Computed values

uncovered (110) face of molybdenum, surface Mo atom (bonded to 10 Mo, and to O of the adsorbate; 0.1 Å above the adsorbate-free surface's top heavy atom; one of 2 alike) beside intact adsorbed CO2, adsorption density 0.89 nm⁻² by r2SCAN ΔSCF on r2SCAN+rVV10 geometries (remark: at best metastable, as a reacted form is lower) => binding energy E_b of the molybdenum 3d5/2 level with respect to the Fermi energy after calibration to one experimental line 227.87 eV, Mo 3d5/2 chemical shift referenced to the substrate's own Mo 3d5/2 line -0.03 eV, initial-state contribution to the Mo 3d5/2 core-level shift relative to the substrate peak 0.12 eV, final-state component of the Mo 3d5/2 CLS (referenced to the substrate line) -0.15 eV